Q: What does MACE-MPA-0 (machine-learned potential) give for Ge6Sn2Se7Te (Pm) (+3% biaxial (001) strain at constant perpendicular cell length)?
A: The strain energy per atom is 9.040 meV per atom and the average in-plane stress (tensile positive) is 1.373 GPa.

Q: What does PBE+U give for Sr2IrCrO6 (P4/mmm)?
A: The V/N is 12.4 Å³ per atom.

Q: What does PBE give for InAl3Sb4 (Pmm2)?
A: The heat of formation is -0.15 eV atom⁻¹.

Q: What does r2SCAN give for a sheet of Bi5SbSeTe8 (+1% biaxial strain in its plane)?
A: The hole effective mass (harmonic mean over directions) is 0.668 m_e, the strain energy per atom is 1.493 meV per atom and the average in-plane stress (tensile positive) is 0.747 N/m.